Calculated properties

r2SCAN+rVV10 run on Hf4CoZn (space group P4/mmm) finished: DOS within ~0.4 eV of E_F = 0.618 states/eV per atom, degree of spin polarisation around E_F = -4.22 %, maximum local spin moment = 1.371 μ_B
HISS run on Hf₂Zr₂Ti₃N₇ (space group R3m), O on the N site (site 2 of 7), 14.3% O doping finished: DOS within ~0.4 eV of E_F = 0.301 states/eV per atom
DFT (r2SCAN) run on Hf6PdIn2 (space group P-62m), neutral In vacancy, 27-atom cell finished: DOS within ~0.4 eV of E_F = 0.875 states/eV per atom
DFT (LDA) run on Ta₂MoS₅Se (space group Cm) finished: DOS within ~0.4 eV of E_F = 0.587 states/eV per atom
mBEEF run on Hf₄Zr₃C₂N₅ (space group P1), neutral vacant Hf site (site 1 of 4), 42 atoms per supercell finished: DOS within ~0.4 eV of E_F = 0.214 states/eV per atom
r2SCAN+D3(BJ) run on V₂ZnN (space group R-3m), neutral vanadium-on-Zn antisite defect, 28 atoms per supercell finished: DOS within ~0.4 eV of E_F = 0.584 states/eV per atom
r2SCAN-L run on Ta₃Nb₄N₇ (space group I4/mmm), B on the N site (site 4 of 4), 14.3% B doping finished: DOS within ~0.4 eV of E_F = 0.401 states/eV per atom
N12 run on Ba₂YPd₃Sb₄ (space group C222), Pb on the Sb site (site 2 of 3), on 1 of 12 sublattice sites finished: DOS within ~0.4 eV of E_F = 0.422 states/eV per atom
DFT (r2SCAN) run on Pd₂Ag₅ (space group C2/m) finished: DOS within ~0.4 eV of E_F = 0.267 states/eV per atom
r2SCAN+rVV10 run on Ir5Co3 (space group Cmmm) finished: DOS within ~0.4 eV of E_F = 1.093 states/eV per atom, degree of spin polarisation around E_F = -14.67 %, maximum local spin moment = 1.966 μ_B
DFT (PBEsol) run on Hf₂TiCN₂ (space group P-3m1), neutral vacant Hf site, 24 atoms per supercell finished: DOS within ~0.4 eV of E_F = 0.282 states/eV per atom
HISS run on Ba₇Al₄Ge₉ (space group Fmm2) finished: DOS within ~0.4 eV of E_F = 0.260 states/eV per atom
DFT (r2SCAN) run on CoNiCu₂ (space group P3m1), neutral vacant Cu site (next to 3 Co and 9 Cu), 36 atoms per supercell finished: DOS within ~0.4 eV of E_F = 0.706 states/eV per atom, degree of spin polarisation around E_F = -58.83 %, total spin moment m_s of the cell = 23 μ_B, maximum local spin moment = 2.000 μ_B
DFT (PBEsol) run on Co₂Pt₃Ni (space group P4/mmm) finished: DOS within ~0.4 eV of E_F = 1.243 states/eV per atom, degree of spin polarisation around E_F = -41.62 %, Voigt–Reuss–Hill shear modulus = 121.6 GPa, E_Hill = 314.6 GPa, elastic constant C11 = 480.0 GPa, elastic constant C12 = 121.9 GPa
SOGGA run on NpSb₂ (space group Cmce), (110)-oriented surface, 4.3-Å-thick slab finished: DOS within ~0.4 eV of E_F = 2.303 states/eV per atom, degree of spin polarisation around E_F = 93.71 %, maximum local spin moment = 3.823 μ_B
MS-B86bl run on NaFeH₃ (space group P6₃/mmc) finished: DOS within ~0.4 eV of E_F = 0.394 states/eV per atom, degree of spin polarisation around E_F = -50.80 %, maximum local spin moment = 1.795 μ_B
DFT (r2SCAN) run on SrIrZnGa (space group R3m), neutral vacant Ir site, 32 atoms per supercell finished: DOS within ~0.4 eV of E_F = 0.447 states/eV per atom
OFR2 run on LaPd₂Al₃ (space group P6/mmm), In on the Pd site, on 1 of 12 sublattice sites finished: DOS within ~0.4 eV of E_F = 0.438 states/eV per atom
BEEF-vdW run on Nb4WCr3N4 (space group Amm2), neutral Cr vacancy (14-fold site), 24-atom cell finished: DOS within ~0.4 eV of E_F = 0.481 states/eV per atom
vdW-DF2 run on In3Al6BC2 (space group C2/m) finished: DOS within ~0.4 eV of E_F = 0.268 states/eV per atom
HISS+SOC run on Y2PtSi3 (space group P6/mmm), Sb substituting for Si, 1 in 12 finished: DOS within ~0.4 eV of E_F = 0.247 states/eV per atom
mBEEF run on V₂Pt₉Ag (space group P4/mmm), neutral Ag-on-Pt antisite defect (site 3 of 4), 24 atoms per supercell finished: DOS within ~0.4 eV of E_F = 0.854 states/eV per atom, degree of spin polarisation around E_F = 27.88 %, total spin moment m_s of the cell = 4.647 μ_B, maximum local spin moment = 1.676 μ_B
hybrid DFT (HSE06) run on Ba4Ni (space group Fdd2), neutral H interstitial, 30-atom cell finished: DOS within ~0.4 eV of E_F = 0.729 states/eV per atom
DFT (PBEsol) run on HfTi4Mo3Si8 (space group Pmm2) finished: DOS within ~0.4 eV of E_F = 0.563 states/eV per atom
DFT (PBEsol) run on NbRhP (space group Pnma), neutral P-on-Nb antisite defect, 24 atoms per supercell finished: DOS within ~0.4 eV of E_F = 0.522 states/eV per atom
rMS-RPBEl run on RuRh₇Pt₄ (space group P-3m1) finished: DOS within ~0.4 eV of E_F = 1.384 states/eV per atom
optB86b-vdW run on Pt₂B (space group P6₃/mmc), Br on the B site, on 1 of 8 sublattice sites finished: DOS within ~0.4 eV of E_F = 0.453 states/eV per atom
vdW-DF-C09 run on Sr₂Ga₂Al (space group C2/m), Ge on the Ga site (9-fold site), on 1 of 12 sublattice sites finished: DOS within ~0.4 eV of E_F = 0.480 states/eV per atom
DFT (r2SCAN) run on Co3Sn7 (space group Im-3m), Sb substituting for Sn (7-fold site), 1 in 28 finished: DOS within ~0.4 eV of E_F = 0.448 states/eV per atom
DFT (r2SCAN) run on Nb3WV2C6 (space group Pm), neutral Nb vacancy (site 2 of 3), 24-atom cell finished: DOS within ~0.4 eV of E_F = 0.370 states/eV per atom
DFT (r2SCAN) run on theta-Al₂Cu, Ti on the Cu site, 12.5% Ti doping finished: DOS within ~0.4 eV of E_F = 0.364 states/eV per atom
DFT (PBEsol) run on ScCu₂Si₂ (space group I4/mmm), Zr on the Sc site, on 1 of 5 sublattice sites finished: DOS within ~0.4 eV of E_F = 0.244 states/eV per atom